According to DFT (r2SCAN), Sn on Hf's site next to interstitial N in monoclinic HfO2 [P21/c] (charge +1, atom: O with 1 N at 1.46 Å, 2 Hf at 2.13 to 2.21 Å and 1 Sn at 2.38 Å, 1.5 Å from the defect) has an O Bader charge q (ground state) of -0.92 e and a defect-induced change in the Bader charge on oxygen of 0.37 e.